amorphous indium gallium zinc oxide with an atomic ratio of In:Ga:Zn = 3:1:2, O atom (neighbours Ga at 1.85 Å (which has 3 O), Zn at 1.99 Å (4 O), In at 2.22 Å (6 O); 2.9 Å from the defect) at an O vacancy with one H 3.6 Å away (charge 0; as H on metal; the missing O was bonded to 3 In and 1 Ga; the metals nearest to the vacant site are Zn at 1.7 Å, Ga at 1.8 Å, In at 2.5 Å, Zn at 2.9 Å and Zn at 3.5 Å) by DFT-r2SCAN (remark: not checked against measurements; a learned potential made the glass; this form is never the stable one in HSE06) → ¹⁷O a$_{iso}$ -51.6 MHz, smallest-magnitude ¹⁷O A-tensor principal component -40.9 MHz, intermediate-magnitude principal component of the oxygen-17 hyperfine interaction -41.2 MHz, ¹⁷O HFC tensor principal value of greatest magnitude -72.8 MHz
amorphous indium gallium zinc oxide with an atomic ratio of In:Ga:Zn = 3:2:1, Zn atom (bonded to 4 O; 2.84 Å from the defect) at an O vacancy holding two H (charge +2; as one H on metal and a hydroxyl; the missing O was bonded to 2 In and 1 Ga; nearest metals In at 2.0 Å, In at 2.1 Å, Ga at 2.8 Å, Ga at 3.0 Å and Ga at 3.4 Å) by DFT-r2SCAN (remark: not checked against measurements; a learned potential made the glass; without the cell's charged background, about 0.2 eV higher per unit of positive charge; with the core hole its sign may differ) → initial-state ΔBE(Zn 1s) vs. the Zn mean in the defect-free film 0.14 eV, Zn 1s BE shift (initial state only, same atom, defective minus pristine) -0.01 eV
SiBCN glass (H atomic fraction 8%, model stoichiometry Si$_{28}$B$_{24}$N$_{54}$C$_8$H$_{10}$), reaction B-N + HBr → B-Br + H-N of one molecule with one B-N bond, one reaction site selected for a low transition state, bond length 1.45 Å, 3 N on the attacked B, 1 H and 2 B on the leaving N, angles to that bond at N of 104° and 118° by r2SCAN on r2SCAN+rVV10 geometries (remark: the same calculation in r2SCAN+rVV10 missed its lab check on reaction energies; the glass is a bond-switching model; this glass's gap and easiest reactions may be those of defects; the molecule splits at another bond first; the attacked bond doesn't fully break) → ΔE$_{rxn}$ (vs. free molecule + empty glass, negative = favourable) -1.21 eV
ZB gallium arsenide, Se$_{\mathrm{As}}$-H$_{\mathrm{i}}$ associate, charge +1, spin 1/2, about C3v symmetry, nucleus: Ga with 1 H at 1.69 Å and 3 As at 2.42 Å, 3.45 Å from the atom with the most spin by DFT-HSE06 (remark: this charge is never the stable one; the isotropic part lacks core polarization) → gallium-69 hyperfine parameter along the principal axis of weakest coupling 271 MHz, ⁶⁹Ga A-tensor eigenvalue of intermediate magnitude 271 MHz, principal value of A(⁶⁹Ga) with the greatest magnitude 513 MHz
Zn$_4$SeS$_3$ in P-43m, no. 215, Cu$_{\mathrm{i}}$, ordered compound, μ$_i$ set to the pure elements by DFT-HSE06 (remark: a lower state may be missing; not checked against measurements) → formation energy (E$_F$ = E$_g$/2) 1.19 eV, ground-state defect charge for E$_F$ − E$_V$ = E$_g$/2 1 e, defect formation energy ΔH$_D$,q (q = +1, E$_F$ = E$_V$) -0.33 eV
monoclinic HfO2 in P21/c, W on Hf's site next to a vacancy of O, charge 0, spin 1, on the O site with 4 Hf at a mean 2.20 Å, about C1 symmetry, nucleus: O with 1 W at 2.16 Å and 3 Hf at 2.17 to 2.20 Å, 2.16 Å from the atom with the most spin by DD-PBE0 on HSE06 geometries → isotropic ¹⁷O HFCC 1.73 MHz, anisotropic part b of the ¹⁷O hyperfine interaction (A∥ = a$_{iso}$ + 2b) 2.42 MHz, quadrupolar coupling constant χ of oxygen-17 -1.89 MHz, site spin magnetisation (Voronoi-cell integration) 0.060 electrons
the gas-phase protolysis Ti(OH)F3 + H2O → Ti(OH)2F2 + HF by CCSD(T)//ωB97X-D3(BJ) (remark: the same calculation in ωB97M-V missed its lab check on transition metals' reaction enthalpies) → ΔH of reaction at 298 K 37.3 kJ/mol
gaseous ZnMe(CF3), name: methyl(trifluoromethyl)zinc by binary-encounter-Bethe (BEB) theory on G0W0 levels//ωB97X-D3(BJ) (remark: this method missed its lab check) → maximum total EI cross section 11.1 Å²
Si-for-C substitution in the near-interface region of the SiO$_2$/4H-SiC(1-100) stack, in 4H-SiC, 0.7 Å from interface 1, site coordinated by 4 Si by TASK (remark: one site in one model; includes a wider rearrangement of the stack; a charge may be bound only by the small cell; the same calculation in HSE06 missed its lab check) → (+1/0) charge transition level above the VBM of 4H-SiC 0.30 eV
exchange reaction Al(C$_2$H$_5$)(CH$_3$)$_2$(g) + Zn(C$_2$H$_5$)$_2$(g) → Al(C$_2$H$_5$)$_2$(CH$_3$)(g) + Zn(C$_2$H$_5$)(CH$_3$)(g) by ωB97M-V on a saddle from the learned potential OrbMol-v2 (remark: not checked against measurements; DFT didn't confirm this saddle) → saddle-point electronic energy on the singlet PES relative to the reactant asymptote -58.6 kJ/mol
reaction Ni(acac)2* → Ni(acac)* + acac* on Al/Ni-terminated NiAl(110) precovered with 3.0 C2H5 per nm², 1.64 nm² cell, acac: acetylacetonate by RPBE//rev-vdW-DF2 (remark: the path may rise further; only an estimate, as no saddle converged; the reactant is unbound in this method, so this means little) → activation barrier relative to the adsorbed reactant 0.90 eV
amorphous In-Zn mixed oxide with a molar In-to-Zn ratio of 1:2, O atom (neighbours Zn at 1.92 Å (which has 4 O), Zn at 1.94 Å (4 O), In at 2.15 Å (6 O)), no defects, quench #7, broadening = 1 eV, energy calibrated to expt. ZnO peak by r2SCAN with half a core hole (remark: such values missed their lab check; a learned potential made the glass) → O K-edge XANES onset energy at σ = 0.25 Mb 531.05 eV, O K-edge XAS intensity-weighted average energy (IWAE, 528–548 eV) 538.51 eV, O K-edge XAS peak position (1st of 4 peaks) 533.0 eV, energy position of oxygen K-edge XANES peak 2 of 4 536.5 eV, hν at O K-edge XAS peak 3 of 4 538.9 eV, energy of the 4th of 4 peaks in the oxygen K-edge X-ray absorption spectrum 543.9 eV